DFT results

Calculations on a sheet of GeBiTe3 (P-31m) (4 layers) with r2SCAN+D3(BJ) yield an electron affinity of 4.33 eV. Calculations on a (0001) slab of LuO3Y (#148) (t_film = 14.9 Å) with DFT (r2SCAN) yield an electron affinity of 0.77 eV.